Calculated properties

Task: estimate the GGA-PBEsol result for InCu<sub>3</sub> [P-3m1] (constrained to the Ag<sub>3</sub>In lattice).
Answer: calculated band gap E<sub>g</sub> 0.00 eV